Crystal	Symmetry	Case	Functional	Ionization energy [eV]
AgTaO(SeO<sub>3</sub>)<sub>2</sub>	Cmcm, orthorhombic	(100)-oriented surface, terminated by Se over O, from the bulk band edges	HSE06 hybrid DFT	5.86